First-principles data

According to HSE, PuBr2Cl2 (space group Cmmm, orthorhombic) has a calculated smallest direct band-gap energy E_g,dir of 2.34 eV. According to r²SCAN, NbIrAuZn (space group P4mm) has a number of 3d electrons per zinc atom in filled states of 10 and a mean energy of the filled zinc 3d states measured from the Fermi level of -7.49 eV. According to r²SCAN, Ti11Sb5 (space group I422, tetragonal) has a worst-axis resistivity scaling figure of merit ρ_0 × λ of 36.6 ×10⁻¹⁶ Ω m². According to r2SCAN+rVV10, K6Tl3Cl14 (space group P3, trigonal) has a m_e* in the ab plane of 14 mₑ and an electron mass parallel to the c-axis of 46 mₑ. At the r²SCAN level, NaCoNp2S4 (space group Cmcm, orthorhombic) shows a heat of formation of -1.62 eV atom⁻¹. According to r2SCAN+rVV10, SrAl2Te4 (space group I422, tetragonal) has a DOS effective mass m_d* of the conduction band of 0.30 mₑ, a conduction band effective density of states N_c at room temperature of 4.1e+18 cm^-3, an energy separation between the two lowest conduction bands of 1.49 eV, a hole effective mass of 0.58 mₑ, a valence-band density-of-states effective mass of 1.3 mₑ and a VB effective density of states at room temperature of 3.6e+19 cm^-3. According to r²SCAN, Mg2NbIr5B2 (space group P4/mbm, tetragonal) has a number of 4d electrons per niobium atom in filled states of 4.2, a mean energy of the filled niobium 4d states measured from the Fermi level of -3.65 eV, a number of 5d electrons per iridium atom in filled states of 8.0, a mean energy of the filled iridium 5d states measured from the Fermi level of -3.61 eV, a number of 2p electrons per boron atom in filled states of 2.7 and a mean energy of the filled boron 2p states measured from the Fermi level of -5.54 eV. At the r2SCAN+rVV10 shifted to the HSE06 gap level, C11H16ClN3O6S2 (space group P-1, triclinic) shows an optical absorption edge at 1 μm⁻¹ (direct transitions only) of 4.22 eV, a calculated absorption onset relative to the band gap of 0.00 eV, an optical absorption edge at 10 μm⁻¹ (direct transitions only) of 4.24 eV, an absorption coefficient at 589 nm from direct transitions of 0.00 per μm and a photovoltaic efficiency limit of a 0.5 μm film from direct optical transitions of 0.0 %. According to r²SCAN, Ca2Pt2In3Ga (space group Cm, monoclinic) has an elastic constant C46 of 1.1 GPa. At the r2SCAN+rVV10 level, AgAl2Te3Br (space group Cm, monoclinic) shows an effective mass of holes in the b direction of 0.25 mₑ, an effective hole mass along a direction tilted 5° from the c axis of 1.4 mₑ and a hole effective mass at 5° from the normal to the bc plane of 13 mₑ. At the r²SCAN level, Ag3Zn2In (space group Pmmn, orthorhombic) shows an average Bader volume of Ag of 18.1 Å³, an average Bader volume of Zn of 14.7 Å³ and an average Bader volume of In of 19.2 Å³. At the r2SCAN+U+rVV10 level, Cu3NiBr8 (space group C2/m, monoclinic) shows an energy above the hull (EAH) of 16 meV atom⁻¹ and a density of 5.06 g/cm³. According to r²SCAN, Pd4ZnAl3 (space group R-3m) has a Pd–Al nearest-neighbor distance of 2.61 angstrom and a Pd–Zn nearest-neighbor distance of 2.65 angstrom. At the r²SCAN level, CrMnFe (space group P3m1, trigonal) shows a 450 nm reflectance of 56 %, a 550 nm reflectance of 56 %, a 633 nm reflectance of 57 % and a 650 nm reflectance of 56 %. According to r2SCAN+rVV10 shifted to the HSE06 gap, Na3Nd2DyTe6 (space group C2/m, monoclinic) has a n(589 nm, E ⊥ ab) of 2.80, a refractive index at 589 nm for light polarized along b of 3.13 and a refractive index along the a axis at 589 nm of 3.13. According to r²SCAN, MgRhSb (space group Pnma, orthorhombic) has a heat of formation of -0.52 eV atom⁻¹.